DFT results

compound  symmetry  system  functional  remark  result
BaHfAs2O8  P-3m1, No. 164  -  MACE-MPA-0+D3(BJ) (machine-learned potential)  -  VRH shear modulus G 35.81 GPa; VRH-averaged elastic modulus E 90.73 GPa; stiffness matrix element C11 144.1 GPa; stiffness matrix element C12 70.51 GPa; stiffness matrix element C13 29.50 GPa; stiffness matrix element C33 79.94 GPa
Co7Sn  Fm-3m, No. 225  -  PET-OMat-S (machine-learned potential)  -  VRH shear modulus G 73.40 GPa; VRH-averaged elastic modulus E 190.9 GPa; stiffness matrix element C11 214.8 GPa; stiffness matrix element C12 131.7 GPa; stiffness matrix element C44 107.4 GPa; Poisson's ratio (Hill) 0.300
Ti3VRu4  P4/mmm, No. 123  -  MACE-MPA-0 (machine-learned potential)  -  VRH shear modulus G 96.20 GPa; VRH-averaged elastic modulus E 254.6 GPa; stiffness matrix element C11 379.8 GPa; stiffness matrix element C12 170.0 GPa; stiffness matrix element C13 165.2 GPa; stiffness matrix element C33 402.5 GPa
ordered Ga2CS0.5Se0.5  I-4, No. 82  -  PET-OMat-S+D3(BJ) (machine-learned potential)  -  VRH shear modulus G 64.36 GPa; VRH-averaged elastic modulus E 159.4 GPa; stiffness matrix element C11 164.0 GPa; stiffness matrix element C12 65.05 GPa; stiffness matrix element C13 74.58 GPa; stiffness matrix element C33 158.6 GPa
Ir3Ge  Pm-3m, No. 221  fixed Ni3Ge cell  SevenNet-l3i5 (machine-learned potential)  -  VRH shear modulus G 109.2 GPa; VRH-averaged elastic modulus E 315.9 GPa; stiffness matrix element C11 1019 GPa; stiffness matrix element C12 978.2 GPa; stiffness matrix element C44 274.8 GPa; Poisson's ratio (Hill) 0.447
Co4Pd3Ru  Immm  -  MACE-MPA-0 (machine-learned potential)  -  VRH shear modulus G 87.18 GPa; VRH-averaged elastic modulus E 226.7 GPa; Poisson's ratio (Hill) 0.300; aggregate compressional wave velocity VP 5.435 km/s; polycrystalline shear wave velocity 2.904 km/s; elastic-constant Debye temperature TD 408.9 K
CaCu2Zn3O6  P31m  -  MACE-MPA-0 (machine-learned potential)  -  VRH shear modulus G 18.58 GPa; VRH-averaged elastic modulus E 52.80 GPa; stiffness matrix element C11 144.8 GPa; stiffness matrix element C12 103.4 GPa; stiffness matrix element C13 89.34 GPa; stiffness matrix element C33 149.6 GPa
Y2CrAlO6  P4/mmm  -  PBEsol  not the ground state  VRH shear modulus G 119.5 GPa; VRH-averaged elastic modulus E 301.9 GPa; stiffness matrix element C11 368.6 GPa; stiffness matrix element C12 168.5 GPa; stiffness matrix element C13 100.6 GPa; stiffness matrix element C33 437.5 GPa